{"compound": "Sc4Ru3Pd", "space_group": "P4/mmm, #123", "system": "point defect V(Pd)^{0}, 32-atom cell, from the pure elements", "method": "OFR2", "remark": "doubtful: it includes the strain energy of another functional's geometry", "formation energy E_f [eV]": 2.3}
{"compound": "In2Ga2PSb3", "space_group": "R-3m", "system": "(11-20) surface, 4.0 Å film", "method": "PET-OMAD-S (machine-learned potential)", "surface formation energy [J m-2]": 0.3}
{"compound": "NbAs (niobium monoarsenide)", "space_group": "I41md, #109", "system": "point defect Mn(As), 1 in 18", "method": "hybrid DFT (HSE06)", "remark": "doubtful: the moment doesn't fit the electron count, so bands are partly filled on this k-mesh", "calculated occupied-unoccupied gap [eV]": 0.000, "net μ_spin per cell [Bohr magnetons]": 3.5, "largest on-site spin moment [Bohr magnetons]": 4.056}
{"compound": "YSO", "space_group": "Cmce, #64", "method": "HISS+SOC", "conduction-band effective mass [m_e]": 0.53}